First-principles data

TaRuN2 (P-6m2) | DFT-PBE | DOS within ~0.2 eV of EF: 0.900 states/eV per atom | mean magnitude of the group velocity on the Fermi surface: 2.576 10⁵ m/s